Calculated properties

We ran r²SCAN on InGaPSb [Pmm2, orthorhombic] ((100) in-plane biaxial strain of +2%) and found that its softest optical mode frequency at q = 0 (negative if unstable) is 67.20 1/cm, its direction-averaged lattice contribution to the thermal conductivity at 300 K is 17.73 W/m-K and its directionally averaged lattice thermal conductivity at 300 K without isotope scattering is 18.00 W/m-K.
When HfSnSe₂Te₂ [P3m1, trigonal] is calculated with r2SCAN+rVV10, the softest optical mode frequency at q = 0 (negative if unstable) is 18.75 1/cm.
When Cu₂SnSb [R-3m, rhombohedral] is calculated with HSE, the softest optical mode frequency at q = 0 (negative if unstable) is 75.08 1/cm.
When WMnIrRh [I-4m2, tetragonal] is calculated with GGA-PBEsol (remark: not the ground state), the softest optical mode frequency at q = 0 (negative if unstable) is 145.7 1/cm.
When Ca₂RhCuGa [Imm2, orthorhombic] (under an applied pressure of 2 GPa) is calculated with r²SCAN, the softest optical mode frequency at q = 0 (negative if unstable) is 105.5 1/cm.
When Co₈N [Fm-3m, cubic] (+3% shear deformation between [001] and [110]) is calculated with r²SCAN, the softest optical mode frequency at q = 0 (negative if unstable) is 96.43 1/cm.
We ran PET-OMat-S (machine-learned potential) on Ca₅Mg [P4/mmm, tetragonal] and found that its softest optical mode frequency at q = 0 (negative if unstable) is 65.74 1/cm.
We ran SevenNet-l3i5 (machine-learned potential) on CoAu₅ [Cmmm, orthorhombic] (remark: not the ground state; doubtful: it relaxed to a cell whose proportions differ from the given one's by over 8%) and found that its softest optical mode frequency at q = 0 (negative if unstable) is 49.68 1/cm.
When LiSnAs [R-3m, rhombohedral] ((10-10) in-plane biaxial strain of -3%) is calculated with r²SCAN, the softest optical mode frequency at q = 0 (negative if unstable) is 62.75 1/cm.
We ran r2SCAN+rVV10 on Tl₃SeCl [C2/m, monoclinic] and found that its softest optical mode frequency at q = 0 (negative if unstable) is 17.69 1/cm.
We ran r²SCAN on TiNb₅W₂Al₄ [I4mm, tetragonal] and found that its softest optical mode frequency at q = 0 (negative if unstable) is 44.60 1/cm.
We ran PET-OMAD-S (machine-learned potential) on Mo5Ge2Si3 [P4/mmm] and found that its softest optical mode frequency at q = 0 (negative if unstable) is 53.53 1/cm.